DFT results

Task: estimate the PET-OMat-S (machine-learned potential) result for rhombohedral Al$_{2}$CuNiPt$_{2}$ in #160.
Answer: shear modulus (VRH average) 10.32 GPa, Young's modulus (Voigt–Reuss–Hill average) 30.18 GPa, C11 143.0 GPa, C12 126.0 GPa, C13 124.1 GPa and C33 171.0 GPa

Task: estimate the PET-MAD-S 1.6 (machine-learned potential) result for Y3AuAl3Ge2 in P-62m.
Answer: shear modulus (VRH average) 45.77 GPa, Young's modulus (Voigt–Reuss–Hill average) 116.3 GPa, C11 124.5 GPa, C12 64.07 GPa, C13 50.90 GPa and C33 183.4 GPa